Calculated properties

aqueous conversion of [Y(OH)2(H2O)5]⁺ (capped octahedral, singlet) to [Y(OH)2(H2O)6]⁺ (dodecahedral, singlet), balanced with H2O(l) by r2SCAN-D4/SMD//B3LYP-D4 with no outer waters (remark: not checked against measurements) → standard free energy change ΔG° at 25 °C 1.8 kJ/mol
N on O's site in amorphous In-Zn oxide (In:Zn = 1:3) by DD-PBE0 (remark: a learned potential made the glass; not checked against measurements, and a related check on crystals missed; the sites that gave a value needn't be typical) → SD over sites of the energy of incorporation from ½N2 into an existing oxygen vacancy (charge 0 before, -1 after, Fermi level at the conduction band edge) 0.58 eV, SD over sites of the energy of incorporation from ½N2 into an existing oxygen vacancy (charge +2 before, -1 after, Fermi level at the conduction band edge) 0.77 eV
single Co atom adsorbed on Si(111) with a monolayer of H (one atop each top-layer Si atom) by HSE06//r2SCAN+rVV10 (remark: the same calculation in r2SCAN+rVV10 missed its lab check on barriers; the adatom is metastable, as it's lower once it enters or rearranges the surface; it may sink or react before it hops; it lies within the top layers, so is no ordinary adatom) → minimum activation energy for surface diffusion by hopping 0.852 eV
a free-standing (100) film of 6 cation layers cut from polar orthorhombic (Pca21) ZrO2, polar axis c, with 2 NH3 taken up on each face per 26 Å² cell by r2SCAN+rVV10 (remark: not checked against measurements) → cation-plane spacing d(1–2), numbered from the outermost plane, mean of top and bottom 2.710 Å, cation-plane spacing d(2–3), numbered from the outermost plane, mean of top and bottom 2.662 Å, cation-plane spacing d(3–4), numbered from the outermost plane, mean of top and bottom 2.652 Å